Crystal  Symmetry  System  Functional  Remark  Result
InGeTe3  R-3  under biaxial strain of -4.5% in the (0001) plane  rev-vdW-DF2  -  average volume per atom 29.9 Å³/atom
GeGaSbSe  P3m1  -  SCAN  doubtful: it includes the strain energy of another functional's geometry  E_form -0.23 eV/atom